First-principles data

Q: What does HISS give for Zr2CrN3 (Immm)?
A: The density of states within about 0.2 eV of the Fermi level is 0.202 states/eV per atom, the spin polarisation near the Fermi level is 3.32 % and the largest spin moment on one atom is 3.002 μB.

Task: estimate the HISS result for the (010) facet of Sr3Al2Ge2 (Immm) (7.2 Å film).
Answer: density of states within about 0.2 eV of the Fermi level 0.457 states/eV per atom